First-principles data

r2SCAN predicts that the (100) surface plane of orthorhombic GeZrO4 (No. 65) (film 9.8 angstroms in thickness) has a mean distance to the nearest neighbour of 1.905 Å, a distance between the film's outermost nuclei of 9.157 Å and a shortest distance between two atoms of 1.792 Å.

vdW-DF-cx gives rhombohedral Pt4Bi3Sb5 (No. 146) a calculated band gap of 0.00 eV.

PBE gives a neutral vacancy on the O sublattice (site 1 of 6) in monoclinic ordered Ga0.5Al1.5O3 (No. 8) (calculated in a cell of 30 atoms) a mean outward shift of the defect site's first shell of neighbours of -0.040 Å and a largest shift of a host atom of 0.212 Å.

r2SCAN predicts that a neutral vacancy on the Ba sublattice in tetragonal HgBa2CuO4 (No. 123) (calculated in a cell of 32 atoms) has a density of states within about 0.4 eV of the Fermi level of 0.227 states/eV per atom.

r2SCAN predicts that the (001) surface of LiGaO2 (I41/amd) (10.7 Å film) has an ionization energy of 5.83 eV.

PET-MAD-S 1.6 (machine-learned potential) gives SnGe2Si21 (Cmm2) a volume of 22.1 Å³ per atom.

PBE predicts that the (010) surface plane of orthorhombic WZrSi2 (No. 26) (film 20.0 angstroms in thickness) has a mean distance to the nearest neighbour of 2.535 Å, a distance between the film's outermost nuclei of 18.91 Å and a shortest distance between two atoms of 2.401 Å.

PBEsol predicts that orthorhombic Pd2GaSb (No. 31) has a lattice constant a of 3.735 Å, a lattice constant b of 5.990 Å, a lattice constant c of 6.232 Å, a density of 9.630 g/cm³, a mean distance to the nearest neighbour of 2.571 Å and a shortest distance between two atoms of 2.525 Å.